Simulation summary

MnGa2Se4 in I-4 / DFT-r2SCAN / density of states effective mass for electrons 0.37 m₀ / effective conduction band density of states (300 K) 5.8e+18 per cm³ / energy separation to the next conduction band of the same spin 0.40 eV / m_h* 1.7 m₀ / effective hole mass for density of states calculations 2.6 m₀ / N_v at room temperature 1e+20 per cm³